{"compound": "AcIrZn", "space_group": "P63/mmc", "method": "r2SCAN", "6d-projected electron count per Ac site in the occupied bands": 2.3, "mean energy of the filled actinium 6d states measured from the Fermi level [eV]": -2.97, "5f-projected electron count per Ac site in the occupied bands": 0.5, "mean energy of the filled actinium 5f states measured from the Fermi level [eV]": -2.45, "5d-projected electron count per Ir site in the occupied bands": 8.3, "mean energy of the filled iridium 5d states measured from the Fermi level [eV]": -2.26}
{"compound": "orthorhombic Ga3Ru2La", "space_group": "Cmcm, #63", "method": "r2SCAN", "4s-projected electron count per Ga site in the occupied bands": 1.0, "mean energy of the filled gallium 4s states measured from the Fermi level [eV]": -6.83, "4p-projected electron count per Ga site in the occupied bands": 2.0, "mean energy of the filled gallium 4p states measured from the Fermi level [eV]": -3.08}
{"compound": "Kurrol's salt KPO3", "method": "r2SCAN", "3p-projected electron count per K site in the occupied bands": 6.0, "VBM-referenced center of mass of the occupied K 3p partial DOS [eV]": -10.58, "3p-projected electron count per P site in the occupied bands": 1.2, "VBM-referenced center of mass of the occupied P 3p partial DOS [eV]": -5.12, "2p-projected electron count per O site in the occupied bands": 5.0, "VBM-referenced center of mass of the occupied O 2p partial DOS [eV]": -2.43}
{"compound": "hexagonal Pd2Ni12Ge7", "space_group": "P-6, #174", "method": "r2SCAN", "4p-projected electron count per Ge site in the occupied bands": 3.0, "mean energy of the filled germanium 4p states measured from the Fermi level [eV]": -4.53}
{"compound": "monoclinic NiGeSe3", "space_group": "C2/m, #12", "method": "r2SCAN+rVV10", "3d-projected electron count per Ni site in the occupied bands": 8.8, "VBM-referenced center of mass of the occupied Ni 3d partial DOS [eV]": -1.33, "4s-projected electron count per Ge site in the occupied bands": 1.3, "VBM-referenced center of mass of the occupied Ge 4s partial DOS [eV]": -9.91, "4p-projected electron count per Ge site in the occupied bands": 2.3, "4p-projected electron count per Se site in the occupied bands": 4.4}
{"compound": "Cs2LiCmAt6", "space_group": "Fm-3m", "method": "r2SCAN+rVV10", "6p-projected electron count per At site in the occupied bands": 5.4, "VBM-referenced center of mass of the occupied At 6p partial DOS [eV]": -1.37}
{"compound": "orthorhombic Nb14TaZr", "space_group": "Cmmm, #65", "method": "r2SCAN", "4d-projected electron count per Zr site in the occupied bands": 3.1, "mean energy of the filled zirconium 4d states measured from the Fermi level [eV]": -1.60, "5d-projected electron count per Ta site in the occupied bands": 3.9, "mean energy of the filled tantalum 5d states measured from the Fermi level [eV]": -1.60, "4d-projected electron count per Nb site in the occupied bands": 4.2, "mean energy of the filled niobium 4d states measured from the Fermi level [eV]": -1.63}
{"compound": "orthorhombic Ga2Pd3Ca3", "space_group": "Cmcm, #63", "method": "r2SCAN", "4d-projected electron count per Pd site in the occupied bands": 9.5, "mean energy of the filled palladium 4d states measured from the Fermi level [eV]": -3.16, "4s-projected electron count per Ga site in the occupied bands": 1.5, "mean energy of the filled gallium 4s states measured from the Fermi level [eV]": -6.26, "4p-projected electron count per Ga site in the occupied bands": 2.5, "mean energy of the filled gallium 4p states measured from the Fermi level [eV]": -2.56}
{"compound": "hexagonal Co3YGe2", "space_group": "P6/mmm, #191", "method": "r2SCAN", "4p-projected electron count per Ge site in the occupied bands": 3.0, "mean energy of the filled germanium 4p states measured from the Fermi level [eV]": -4.00}
{"compound": "monoclinic Ga4PbS7", "space_group": "Pc, #7", "method": "r2SCAN", "6s-projected electron count per Pb site in the occupied bands": 1.9, "VBM-referenced center of mass of the occupied Pb 6s partial DOS [eV]": -6.57, "6p-projected electron count per Pb site in the occupied bands": 1.4, "4s-projected electron count per Ga site in the occupied bands": 1.0, "VBM-referenced center of mass of the occupied Ga 4s partial DOS [eV]": -7.20, "4p-projected electron count per Ga site in the occupied bands": 1.7}
{"compound": "trigonal NpLaBaO6", "space_group": "P-31c, #163", "method": "r2SCAN", "6d-projected electron count per Np site in the occupied bands": 1.7, "VBM-referenced center of mass of the occupied Np 6d partial DOS [eV]": -2.99, "5f-projected electron count per Np site in the occupied bands": 3.5, "VBM-referenced center of mass of the occupied Np 5f partial DOS [eV]": -1.83, "2p-projected electron count per O site in the occupied bands": 4.6, "VBM-referenced center of mass of the occupied O 2p partial DOS [eV]": -1.79}
{"compound": "monoclinic IrZnSrO5", "space_group": "C2/c, #15", "method": "r2SCAN", "3d-projected electron count per Zn site in the occupied bands": 9.9, "VBM-referenced center of mass of the occupied Zn 3d partial DOS [eV]": -5.11, "5d-projected electron count per Ir site in the occupied bands": 6.0, "VBM-referenced center of mass of the occupied Ir 5d partial DOS [eV]": -5.00, "2p-projected electron count per O site in the occupied bands": 5.0, "VBM-referenced center of mass of the occupied O 2p partial DOS [eV]": -3.10}